Simulation summary

crystal; space group; functional; remark; bulk over shear modulus; longitudinal sound speed [km/s]; transverse sound speed [km/s]; mean sound speed [km/s]; Debye temperature [K]; minimum lattice thermal conductivity [W/(m K)]
MgAg3Zn2; Cmmm; r2SCAN meta-GGA; metallic, and in good metals electrons carry most of the heat; 2.96; 4.04; 1.95; 2.19; 258; 0.69
YScTa2Ge2; P4mm; r2SCAN meta-GGA; metallic, and in good metals electrons carry most of the heat; 2.04; 4.69; 2.55; 2.85; 312; 0.74
LaY3Rh4; R-3m; r2SCAN meta-GGA; metallic, and in good metals electrons carry most of the heat; 5.41; 4.06; 1.56; 1.77; 192; 0.53
Cu2InTe2S; Cc; r²SCAN+rVV10; metallic, and in good metals electrons carry most of the heat; 3.29; 3.84; 1.78; 2.01; 205; 0.49